| crystal | case | method | remark | result |
|---|---|---|---|---|
| a-Ga-Zn-O (cation ratio Ga:Zn = 5:1) | Ga atom (bonded to 4 O at 1.80 to 1.89 Å) (the 2nd highest in coupling of 3 such), defect-free, quenched sample 7 | LAK on r2SCAN geometries | such values missed their lab check; a learned potential made the glass | ⁷¹Ga QCC (C_Q) 21.4 MHz |
| amorphous In-Ga oxide (In:Ga = 1:5) | Ga atom (bonded to 5 O; to 4 O without the defect; 3.64 Å from the defect) at an O vacancy (charge +2; the missing O was bonded to 3 Ga; nearest metals Ga at 1.8 Å, Ga at 1.9 Å, Ga at 3.3 Å, Ga at 3.5 Å and Ga at 3.6 Å) | r²SCAN | such values missed their lab check; a learned potential made the glass; includes a lasting rearrangement of the glass | ⁷¹Ga QCC (C_Q) 11.9 MHz; η (EFG) 0.54 |